Computed values

A sheet of TaSnS2Se2 (-0.8% biaxial strain in its plane) was studied in DFT (PBE), where its calculated bandgap energy equals 0.00 eV.
Pt6PbSb (space group P4/mmm) was studied in DFT (PBE), where its mean density of states in a window of roughly ±0.2 eV centred on EF equals 0.549 states/eV per atom.